First-principles data

Formula, Symmetry, Case, Method, Remark, Result
ordered Si2.5Ge0.5Sb4, "Pm, No. 6", -, GGA-PBEsol, -, "near-Fermi-level density of states (DOS, window half-width ≈ 0.4 eV) 0.323 states/eV per atom"
ScRh3Co3P4, "Pm, No. 6", -1.2% uniaxial strain along [010], GGA-PBEsol, -, "near-Fermi-level density of states (DOS, window half-width ≈ 0.4 eV) 0.590 states/eV per atom; E(ε) − E(0) 1.317 meV atom⁻¹; σ_uniaxial (tensile > 0) -2.767 GPa"
SrCa2Pd3O6, "P2/m, No. 10", on the lattice of SrCa2Cu3O6, GGA-PBE, -, "near-Fermi-level density of states (DOS, window half-width ≈ 0.4 eV) 0.300 states/eV per atom"
FeZnTe2, "P-4m2, No. 115", +2.4% biaxial strain in the (001) plane, rev-vdW-DF2, doubtful, "near-Fermi-level density of states (DOS, window half-width ≈ 0.4 eV) 0.801 states/eV per atom"
Ta2TiMoS8, "Pmm2, No. 25", +1% biaxial strain in the (010) plane, rev-vdW-DF2, -, "near-Fermi-level density of states (DOS, window half-width ≈ 0.4 eV) 0.634 states/eV per atom; E(ε) − E(0) 2.571 meV atom⁻¹; avg. in-plane stress (+ = tension) 2.256 GPa"
Mo3VS8, "Imm2, No. 44", +4.5% shear strain between [100] and [001], PBE+D3(BJ), -, "near-Fermi-level density of states (DOS, window half-width ≈ 0.4 eV) 0.245 states/eV per atom; E(ε) − E(0) 9.028 meV atom⁻¹; σ_shear 3.770 GPa"
CoSi2, "Cmce, No. 64", -, PW91, -, "near-Fermi-level density of states (DOS, window half-width ≈ 0.4 eV) 0.295 states/eV per atom"
SrPbRu2O6, "Imm2, No. 44", -, r2SCAN+rVV10, -, "near-Fermi-level density of states (DOS, window half-width ≈ 0.4 eV) 0.319 states/eV per atom; spin polarisation in the vicinity of the Fermi level -75.82 %; largest local magnetic moment (spin contribution) 1.128 Bohr magnetons"
In, Im-3m, -, GGA-PBE, -, "near-Fermi-level density of states (DOS, window half-width ≈ 0.4 eV) 0.477 states/eV per atom"
TiPdTe4, "P2/m, No. 10", -, rVV10, -, "near-Fermi-level density of states (DOS, window half-width ≈ 0.4 eV) 0.621 states/eV per atom"
GeSi6C7, "R3m, No. 160", at 6 GPa, rev-vdW-DF2, -, "near-Fermi-level density of states (DOS, window half-width ≈ 0.4 eV) 0.209 states/eV per atom"
RbAu4In6, "P-6m2, No. 187", -, LDA, -, "near-Fermi-level density of states (DOS, window half-width ≈ 0.4 eV) 0.338 states/eV per atom"
NaCd13, Fm-3c, -, revPBE+D3, doubtful, "near-Fermi-level density of states (DOS, window half-width ≈ 0.4 eV) 0.222 states/eV per atom"
Ga3AlB2P6, "P-6m2, No. 187", -, r2SCAN+D3(BJ), -, "near-Fermi-level density of states (DOS, window half-width ≈ 0.4 eV) 0.311 states/eV per atom"
WFe, "Cmmm, No. 65", -, GGA-PBEsol, -, "near-Fermi-level density of states (DOS, window half-width ≈ 0.4 eV) 0.814 states/eV per atom; largest local magnetic moment (spin contribution) 1.900 Bohr magnetons"
Ti4CoAl7, "Imm2, No. 44", -, SCAN, -, "near-Fermi-level density of states (DOS, window half-width ≈ 0.4 eV) 0.574 states/eV per atom"
Ru5Mo, "P-3m1, No. 164", on the lattice of Ru5Co, GGA-PBE, -, "near-Fermi-level density of states (DOS, window half-width ≈ 0.4 eV) 0.868 states/eV per atom"
K3NaCrCl6, R-3m, at 4 GPa, LAK, -, "near-Fermi-level density of states (DOS, window half-width ≈ 0.4 eV) 0.226 states/eV per atom; spin polarisation in the vicinity of the Fermi level 100 %; largest local magnetic moment (spin contribution) 3.750 Bohr magnetons"
Ti4S2Se3Te3, "P3m1, No. 156", -, vdW-DF-cx, -, "near-Fermi-level density of states (DOS, window half-width ≈ 0.4 eV) 0.412 states/eV per atom"
Hf3ZrNb2N6, P3m1, -1% biaxial strain in the (0001) plane, GGA-PBE, -, "near-Fermi-level density of states (DOS, window half-width ≈ 0.4 eV) 0.334 states/eV per atom; E(ε) − E(0) 3.685 meV atom⁻¹; avg. in-plane stress (+ = tension) -4.506 GPa"
Hf2NbN3, "Cmcm, No. 63", -, r2SCAN+rVV10, -, "near-Fermi-level density of states (DOS, window half-width ≈ 0.4 eV) 0.363 states/eV per atom"
WMo2N3, "P-6m2, No. 187", -, LDA, -, "near-Fermi-level density of states (DOS, window half-width ≈ 0.4 eV) 0.471 states/eV per atom"
Nb5MoN6, "Amm2, No. 38", -1% uniaxial strain along [010], GGA-PBE, -, "near-Fermi-level density of states (DOS, window half-width ≈ 0.4 eV) 0.218 states/eV per atom; E(ε) − E(0) 1.702 meV atom⁻¹; σ_uniaxial (tensile > 0) -5.058 GPa"
Na2VAlO4, "C2/m, No. 12", spins ferromagnetic, GGA-PBE, -, "near-Fermi-level density of states (DOS, window half-width ≈ 0.4 eV) 0.279 states/eV per atom; spin polarisation in the vicinity of the Fermi level 99.00 %; largest local magnetic moment (spin contribution) 1.488 Bohr magnetons"
TaNb3S4Se4, "P3m1, No. 156", "+3.6% biaxial strain in the (0001) plane, other dimensions held", GFN1-xTB (tight binding), "doubtful: the average over energy may be far from the value at the Fermi level itself, and can even change the other way", "near-Fermi-level density of states (DOS, window half-width ≈ 0.4 eV) 0.968 states/eV per atom"
Mn5Pd, "P-3m1, No. 164", on the lattice of Co5Pd, r²SCAN, doubtful, "near-Fermi-level density of states (DOS, window half-width ≈ 0.4 eV) 1.294 states/eV per atom"
ordered W0.5Mo0.5N, "P3m1, No. 156", -, r²SCAN, -, "near-Fermi-level density of states (DOS, window half-width ≈ 0.4 eV) 0.361 states/eV per atom"
Nb2Mo2SSe7, P3m1, -, LDA, -, "near-Fermi-level density of states (DOS, window half-width ≈ 0.4 eV) 0.390 states/eV per atom"
ZrNi6Si6, "P6/mmm, No. 191", +0.75% uniaxial strain along [0001], GGA-PBEsol, -, "near-Fermi-level density of states (DOS, window half-width ≈ 0.4 eV) 0.577 states/eV per atom; E(ε) − E(0) 0.895 meV atom⁻¹; σ_uniaxial (tensile > 0) 2.955 GPa"
W3AlC2, "P6_3/mmc, No. 194", -, GGA-PBE, -, "near-Fermi-level density of states (DOS, window half-width ≈ 0.4 eV) 0.659 states/eV per atom"
ordered Sn0.5Ge0.5, "Pm, No. 6", +3.38% shear strain between [010] and [001], GGA-PBEsol, -, "near-Fermi-level density of states (DOS, window half-width ≈ 0.4 eV) 0.090 states/eV per atom; E(ε) − E(0) 2.860 meV atom⁻¹; σ_shear 0.944 GPa"
Ta3WC4, "P-1, No. 2", C2/m order with 42% unlike pairs, GGA-PBE, -, "near-Fermi-level density of states (DOS, window half-width ≈ 0.4 eV) 0.336 states/eV per atom; total energy minus that of the C2/m configuration in which 46% of pairs are unlike 1.797 meV atom⁻¹"